According to r²SCAN ΔSCF on r²SCAN+rVV10 geometries, a surface Cu atom (bonded to 9 Cu, and to O of the adsorbate; level with the adsorbate-free surface's top heavy atom; one of 5 alike) beside reacted H2O2 (split into 2 × OH (on Cu)) on uncovered (111) face of copper (surface concentration Γ = 1.14 nm⁻²) (remark: other products may be lower) has a Cu 2p3/2 binding energy (referenced to the Fermi level, calibrated to one measured line) of 932.40 eV, a Cu 2p3/2 CLS relative to the substrate component of -0.40 eV, an initial-state contribution to the Cu 2p3/2 core-level shift relative to the substrate peak of -0.42 eV and a final-state contribution to the Cu 2p3/2 core-level shift relative to the substrate peak of 0.02 eV.

According to LDA, α-PbO2-type TiO2 with 2 Zn for Ti and 2 O vacancies in 8 formula units (lowest in energy of the arrangements tried, cell shape and volume relaxed) (remark: the same calculation in r2SCAN+rVV10 missed its lab check; the rutile cell is probably only metastable; the α-PbO2-type cell is probably only metastable; the α-PbO2-type cell is partly reconstructed; these methods wrongly put other TiO2 phases below rutile; the α-PbO2-type cell's phonons weren't tested) has a ΔE vs. rutile of -132.2 meV per formula unit.

At the GGA-PBEsol level, BaPt2 (space group Fd-3m) (r2SCAN structure) shows a product of bulk resistivity and electron mean free path, ρ₀λ, for constant mean free path of 17.6 ×10⁻¹⁶ Ω m².

According to PBE0-D3(BJ)/SMD//B3LYP-D4, Si–O bond cleavage by aqueous HF2⁻ in the low-k organosilicate cluster model Si(CH3)3-OSiH3 (1 M etchant, 3 more waters treated explicitly, associative channel) (remark: this method missed its lab check; in ωB97M-V/SMD it lies below a neighboring minimum, so is no barrier from that side) has a Gibbs free energy of TS2 (Si–O bond cleavage with H transfer) relative to the separated reactants at 25 °C of 84.7 kJ mol⁻¹.

At the rev-vdW-DF2 level, the band of the bend of OH bonded to Ta (the highest in wavenumber of 3 such; one mode per cell) on a-Ta2O5 (4.7 OH/nm²) (cell area 1.3 nm²) (remark: not checked against measurements; one small patch, and a learned potential made the glass) shows an integrated IR absorption intensity per cell, polarised along the surface normal of 82 km/mol.

At the dielectric-dependent range-separated hybrid r²SCAN level, Zr on W's site in free-standing monolayer 2H-WS2 (remark: such values missed their lab check) shows an acceptor ionization energy (0/1-) of 1.13 eV, an acceptor level (0/1-) below E_c of 1.80 eV, a defect level ε(0/-1) with respect to the vacuum level of -5.30 eV, a double acceptor level (1-/2-) above E_v of 2.19 eV, a double acceptor level (1-/2-) below E_c of 0.74 eV and a defect level ε(-1/-2) with respect to the vacuum level of -4.25 eV.

According to r²SCAN+rVV10, the reaction O-H* + MoCl5 → O-MoCl4* + HCl at a full inhibitor layer of 3-hexyne (bound by hexyne + H* → C6H11*; 2.5 per nm²) on amorphous HfO2 surface with an OH density of 6.7 nm⁻² (1.19 nm² supercell) (remark: not checked against measurements; an unconfirmed saddle; one patch of a glass that a learned potential made; the adsorbed precursor is ionized, so this holds only at about one per cell) has a transition-state energy relative to the adsorbed state of 0.93 eV.

According to RPBE//r²SCAN+rVV10, the removal of one surface atom as H2O(g) on wurtzite ZnO(10-10) (initially clean) at a coverage of 1.5 HCl/nm² (1.34 nm² surface cell) (remark: not checked against measurements; an upper bound) has a lowest-energy removal cost among the sites examined, any ligands taken off the surface of 1.71 eV.